Simulation summary

compound & space group & case & theory & remark & result & experimental value \\
\hline
amorphous HfO2 with 6.7 OH per nm² & - & tetrakis(tert-butoxo)hafnium adsorbed on a full inhibitor layer of acetic acid (bound by AcOH + OH* → C2H3O2* + H2O; 6.7 per nm²), less one molecule per cell,, 1.19 nm² cell, gas at 10 Pa & transition-state theory on optB88-vdW//r2SCAN+rVV10 & not checked against measurements; crowded by its periodic images; one patch of a glass that a learned potential made; with estimated vibrations & log10 of the equilibrium fractional coverage by the intact molecule at 250 °C, ignoring reactions -5.1 & - \\
titanium (Ti) & P6$_3$/mmc & hydrogen interstitial, alternative low-energy site, H coordinated by 4 Ti, 1.76 Å from the nearest ideal Ti position & DFT-r2SCAN & - & minimum H-Ti distance 1.84 Å & - \\
AlMe2Cl adsorbed on fluorinated MgO(111), with 13.1 bridging F per nm² & - & molecular adsorption, coverage 1.09 nm⁻² & rev-vdW-DF2//r2SCAN+rVV10 & not checked against measurements & adsorption energy referenced to half a gas-phase [AlMe2Cl]2 molecule 0.29 eV & - \\
a-GaZnO (Ga:Zn = 1:1) & - & Zn atom (neighbours O at 1.91, 1.91 and 2.00 Å; nearest metal Zn at 2.80 Å; 4.52 Å from the defect) at an O vacancy (charge +1; the missing O was bonded to 2 Ga and 1 Zn; nearest metals Ga at 1.9 Å, Zn at 1.9 Å, Ga at 2.5 Å, Zn at 3.0 Å and Ga at 3.4 Å) & HSE06 on r2SCAN geometries & not checked against measurements; a learned potential made the glass; the isotropic part lacks core polarization; this form is never the stable one in HSE06 & A$_{iso}$(⁶⁷Zn) 6.5 MHz; smallest-magnitude principal value of the ⁶⁷Zn hyperfine tensor 6.1 MHz; ⁶⁷Zn hyperfine tensor eigenvalue of second-largest magnitude 6.3 MHz; ⁶⁷Zn hyperfine tensor eigenvalue of greatest magnitude 7.2 MHz & - \\
SiH$_2$Cl$_2$ on hydroxyl-covered β-Ga$_2$O$_3$(010), terminal OH density 5.8 nm⁻², bridging OH density 5.8 nm⁻² & - & molecular adsorption, coverage 0.73 nm⁻² & r2SCAN+rVV10 & not checked against measurements; at best metastable, as a reacted form is lower in r2SCAN+rVV10; a bond of the surface opens & adsorption energy (negative if bound) -1.03 eV & - \\
clean Ru(0001) surface & - & reaction RuCp2 → C10H9Ru* + H* (by C-H scission; RuCp2 = bis(cyclopentadienyl)ruthenium) at a full inhibitor layer of pyridine (bound by pyridine → pyridine*; 2.5 per nm²), less one molecule per cell,, 1.57 nm² surface unit cell & rev-vdW-DF2//r2SCAN+rVV10 & not checked against measurements; from a constrained structure, not a true saddle & ΔE$_{TS}$ (vs. separated reactants) -0.41 eV; E$_a$ from the adsorbed state 0.10 eV; inhibitor-induced shift in transition-state energy (inhibited minus uninhibited surface, each at its best site) 1.31 eV & - \\
Sn-doped wurtzite ZnO with Sn on 4.17% of cation sites and charge-compensating vacancies on 4.17% of cation sites & - & cell and ions relaxed to zero stress, single Zn$_{44}$Sn$_2$O$_{48}$ SQS cell & r2SCAN+rVV10 & not checked against measurements & open-circuit longitudinal sound velocity along the c axis 5.85 km s⁻¹ & - \\
intermetallic La$_2$Rh$_7$ & R$\bar{3}$m & r2SCAN-relaxed structure & PBEsol + Boltzmann transport with a constant mean free path & the same calculation in r2SCAN missed its lab check; so anisotropic that a polycrystal's value can lie far from the mean & ordinary R$_H$ (B ∥ a, B → 0, 295 K) 0.325 ×10⁻¹⁰ m³/C; low-field ordinary Hall coefficient R$_H$ at 295 K for B ∥ c 1.98 ×10⁻¹⁰ m³/C; direction-averaged ordinary low-field Hall coefficient R$_H$ at 295 K (negative for electrons) 0.878 ×10⁻¹⁰ m³/C & - \\
additional gallium atom in an amorphous SiBCN matrix containing 8% hydrogen & - & net charge +1, Fermi energy at midgap, cell average over ground-state sites & PBEsol on r2SCAN geometries & not checked against measurements; the glass is a bond-switching model; the guest binds to a flaw of the glass in some cells; the glass settled further in some cells & formation energy with μ_Ga = E(bulk Ga) 0.16 eV; formation energy with μ_Ga set to the energy of an isolated Ga atom -2.90 eV & - \\
wurtzite AlN with Mg on 2.08% of the cation sites and O on 2.08% of the anion sites & - & stress-free, one quasi-random Al47MgN47O cell & r2SCAN+rVV10 & - & average effective coordination number of O 3.8; mean bond length of oxygen atoms 1.922 Å & - \\
NiCl$_2$ (10$\bar{1}$4) with one NiCl$_2$ unit added & - & reaction Ni* + 2 Cl* + 2 CH4(g) → Ni(CH3)2(g) + 2 HCl(g) at the added Ni atom (originally bonded to 4 Cl), surface unit cell of 1.44 nm² & rev-vdW-DF2//r2SCAN+rVV10 & r2SCAN+rVV10 missed its lab check on which materials etch; another spin state is close in energy & overall reaction energy, normalised to the number of atoms removed 3.96 eV & - \\
aluminum (Al) & Fm$\bar{3}$m & (100) face, non-reconstructed & r2SCAN+rVV10 on rescaled PBEsol geometries & not checked against measurements & vacuum work function 4.4 eV & work function = 4.3 eV (single crystal, (100) face, photoelectric threshold) \\
the transition state of the gas-phase oxidative addition Ru(PhEt) + H2 → RuH2(PhEt) & - & triplet path, step 2 of 2; PhEt: ethylbenzene & ωB97X-D3(BJ) & - & H–H distance (breaking bond) 1.30 Å; bond order (Mayer) of the cleaving H–H bond 0.23; Ru-H bond distance (bond that forms during the reaction) 1.61 Å; Ru-H MBO (bond formed on reaction) 0.75 & - \\
gallium nitride (GaN) & - & niobium replacing gallium & DD-RSH-CAM & a further charge may be stable & maximum stable charge state 2 e; minimum stable charge q$_{min}$ 0.00 e & - \\
MeSH adsorbed on Mo(110), with half a layer of O in threefold hollows (2×1) & - & coverage 0.89 per nm², reacted: split into CH3S (on Mo) and H (on Mo), 1 S-H bond opened & rev-vdW-DF2 & not checked against measurements; other products may be lower & E$_{ads}$ for reactive adsorption from the gas phase (negative if exothermic) -2.10 eV & - \\
2-ML-thick Nb film grown pseudomorphically on W(110) & - & - & r2SCAN+rVV10 & the added element's arrangement is assumed & vacuum work function 4.8 eV & - \\